Computed values

BiTcO5 (space group No. 2) by rev-vdW-DF2 -> exfoliation energy 17.7 meV/Å²
ZrTeO4 (space group No. 14) by DFT (r2SCAN) -> net moment 0.00 μB/atom